| Compound | Symmetry | Functional | Remark | Result |
|---|---|---|---|---|
| Ir2PdIn2Ga | I4mm | vdW-DF-cx | - | density of states within about 0.4 eV of the Fermi level 0.288 states/eV per atom |
| CuBr3 | R-3m | GFN1-xTB (tight binding) | - | lowest optical phonon at the zone centre (negative if imaginary) 71.86 cm⁻¹ |
| monoclinic GaLaSe₂ | Pm, No. 6 | mBEEF | - | calculated band gap 0.68 eV |
| SrNiGe2 | R-3m | PBEsol | - | formation energy -0.56 eV per atom |
| Fe3Si4 | I4/mmm | PBEsol | - | transverse speed of sound in a polycrystal 3.583 km/s; elastic Debye temperature 542.0 K |
| orthorhombic AlSSeSn | Ima2, No. 46 | MACE-MPA-0 (machine-learned potential) | - | shear modulus (Hill average) 19.86 GPa; Young's modulus (Hill average) 50.11 GPa; highest zone-centre vibration of the computed cell 437.7 cm⁻¹; energy of mixing from AlSnS2 and AlSnSe2 in the I4/mcm structure -0.387 meV/atom; Poisson's ratio (Hill average) 0.262; longitudinal speed of sound in a polycrystal 3.812 km/s |
| orthorhombic Bi₃CsMgZn₃ | Pmm2, No. 25 | r2SCAN+SOC | doubtful: it includes the strain energy of another functional's geometry | formation energy -0.17 eV per atom |
| orthorhombic KSSeTl | Ima2, No. 46 | r2SCAN | - | hole mass (harmonic mean over directions) 0.991 m_e; highest zone-centre vibration of the computed cell 272.2 cm⁻¹; energy of mixing from KTlSe2 and KTlS2 in the I4/mcm structure 5.433 meV/atom |